First-principles data

alpha-quartz SiO2, S at the O position next to Zr at the Si position, charge 0, atom: O with 1 Si at 1.60 Å and 1 Zr at 1.94 Å, 1.9 Å from the defect
functional: r2SCAN
Bader charge of O (ground state): -1.44 e
change in the Bader charge of O (from the perfect crystal): 0.18 e

hydroxylated α-Al2O3(0001) (15.3 bridging OH/nm²), surface O atom (bonded to H and 2 Al, and to S of the adsorbate; donating 2 H bonds to O; level with the adsorbate-free surface's top heavy atom) beside adsorbed atomic S, coverage 0.73 per nm²
functional: r2SCAN on r2SCAN+rVV10 geometries
Bader charge of O (ground state): -1.34 e
Bader charge of O (with the core hole, counting its charge): -1.05 e